Calculated properties

Mobile holes (h⁺) in orthorhombic silicon diarsenide (#55) was studied in HSE06 with spin–orbit coupling, where its S at carrier concentration 1e+18 cm⁻³ and T = 900 K equals 623 uV/K, its S at carrier concentration 1e+19 cm⁻³ and T = 900 K equals 426 uV/K, its S at carrier concentration 1e+20 cm⁻³ and T = 900 K equals 240 uV/K and its S at carrier concentration 1e+21 cm⁻³ and T = 900 K equals 87 uV/K.